Calculated properties

We ran HSE06 hybrid DFT on substitutional Cd on the Al site in ordered Ga₀.₈₇₅Al₀.₁₂₅As (F-43m) (ordered alloy) and found that its distance from the Cd atom to its nearest neighbour, As (charge 0) is 2.56 Å, its displacement of the Cd atom from the lattice site (charge 0) is 0.02 Å, its distance from the Cd atom to its nearest neighbour, As (charge -1) is 2.57 Å and its displacement of the Cd atom from the lattice site (charge -1) is 0.02 Å.